Sr18NiTi6Ge2O36 (Fmmm)
functional: r²SCAN
E_f: -3.07 eV atom⁻¹

Sn2As3P (Cm), temperature: 900, bands: hse06, carriers: holes, doping: 19
functional: r²SCAN's bands fitted to HSE06's (with spin-orbit coupling)
band gap used in the calculation (HSE06 with spin-orbit coupling): 1.30 eV

BaB2C16 (Cmmm), (001) surface
functional: r²SCAN
E_surf: 0.36 J/m²

Be2Li3NaF8 (Ima2, No. 46)
functional: HSE06
calculated minimum direct band gap: 10.06 eV

ScNbO4 (I41/a), wavelength: 193
functional: HSE06
HSE06 refractive index at 193 nm: 2.32
birefringence at 193 nm from the HSE06 band structure: 0.208

BaCaAg4 (P6/mmm), spin-orbit: if heavy
functional: phonons alone in r²SCAN, at 300 K
phonon contribution to the electrical resistivity at 300 K: 13.79 μΩ cm
electron λ_mfp (300 K, r2SCAN, any SOC correction applied): 15.6 nm

SnAu2 (P-3m1, No. 164), (02-21) facet
functional: r²SCAN+rVV10
E_surf: 0.74 J/m²

vasilite (Pd16S7)
functional: r²SCAN
calculated density: 8.82 g/cm^3
decomposition energy (negative if stable): -3 meV/atom
energy of cohesion: 4.07 eV atom⁻¹
density of states at the Fermi level: 0.68 per eV per atom

Bi3LiS5 (P-1, No. 2)
functional: r²SCAN+rVV10
lowest optic-mode frequency ω_opt,min: 39 cm^-1
highest phonon frequency at Γ with the non-analytical term correction: 292 cm^-1

Sn2Rb2S3 (I2_13, No. 199)
functional: r²SCAN+rVV10
net spin moment: 0.00 μB per atom

Rb3Te (Pnma, No. 62), wavelength: 555, thickness: 200
functional: r²SCAN
minimum plasma energy over polarizations: 1.24 eV
ratio of the second-largest to the largest principal plasma energy: 0.91
reflectance (555 nm): 12 %
plasmonic FOM (−Re ε/Im ε) at 555 nm: 0.00
L*: 40
CIE a*: -4

AlAsS (P2_13, No. 198)
functional: r²SCAN+rVV10
bulk modulus B: 89 GPa

Al3Cu2 (P6_3/mmc, No. 194)
functional: r²SCAN
shear modulus: 33 GPa
Young's modulus E: 89 GPa

Ti2Cu3Na6GeO12 (P-1, No. 2)
functional: r²SCAN+U
remark: without LO-TO splitting
ω_max(Γ): 645 cm^-1

beryllium monosulfide (BeS) (F-43m, No. 216), temperature: 300, grain: 20
functional: Boltzmann equation in PET-MAD, on a structure that the potential relaxed and DFT didn't
ratio of coherences' conductivity κ_C to total lattice thermal conductivity at 300 K (Boltzmann equation, machine-learned force field): 0.62 %
4ph share of the total scattering rate of heat-carrying phonons at 300 K (phonon BTE with an ML potential): 5.5 %
cutoff MFP giving half of the total lattice thermal conductivity at 300 K by the BTE with a machine-learned force field: 204.8 nm
phonon thermal conductivity along a at 300 K from the BTE with MLIP force constants: 163.35 W/m-K
MLIP-based phonon thermal conductivity in the b direction at 300 K from Boltzmann transport theory: 163.35 W/m-K
MLIP-based BTE lattice thermal conductivity along c at 300 K: 163.35 W/m-K

half-Heusler BiNiSc (F-43m, No. 216)
functional: r²SCAN
volume: 20.0 Å3/atom

AlIn2As3 (I-4m2, No. 119)
functional: HSEsol
volume: 25.8 Å3/atom

Mg4FeO5 (P21/m)
functional: r²SCAN+U
calculated density: 3.46 g/cm^3
decomposition energy (negative if stable): 67 meV/atom

ZnCo2O4 (Fd-3m), temperature: 300
functional: r²SCAN
κ_L along the highest-κ direction at 300 K (r2SCAN, BTE): 57.73 W/m-K
κ_L (avg., isotopically pure, 300 K, r2SCAN-BTE): 60.16 W/m-K
4ph scattering rate Γ_4ph normalised by the total rate for heat-carrying modes at 300 K (BTE with r2SCAN force constants): 4.0 %
phonon MFP at 50% of cumulative κ_L at 300 K from the Boltzmann transport equation with r2SCAN: 212.4 nm
lattice thermal conductivity κ_a at 300 K from r2SCAN BTE calculations: 57.73 W/m-K
κ_lat,b (300 K, BTE, r2SCAN): 57.73 W/m-K

ZrRa2O4 (I4/mmm, No. 139)
functional: G0W0 from r²SCAN, with spin-orbit coupling where it matters, at 300 K
m*_DOS (holes, G0W0): 4.38 mₑ

Pt2ThSe4 (I41/a)
functional: r²SCAN+rVV10
E_f: -1.02 eV atom⁻¹

Ti3ZrC4 (R-3m, No. 166)
functional: r²SCAN
volume: 10.9 Å3/atom

Hf3Ti2GeB8 (P-6m2)
functional: PBEsol
shear modulus: 195 GPa
Young's modulus E: 455 GPa

Pt3MnO8 (R-3m, No. 166), temperature: 300
functional: r²SCAN
4ph scattering rate Γ_4ph normalised by the total rate for heat-carrying modes at 300 K (BTE with r2SCAN force constants): 3.4 %
phonon MFP at 50% of cumulative κ_L at 300 K from the Boltzmann transport equation with r2SCAN: 225.6 nm